Task: estimate the PET-OMAD-S (machine-learned potential) result for Sn2GeSi (space group Pm).
Answer: enthalpy of formation 0.10 eV per atom

Q: What does SevenNet-0 (machine-learned potential) give for Fe6AlIn3Si6 (space group P1)?
A: The enthalpy of formation is -0.27 eV per atom.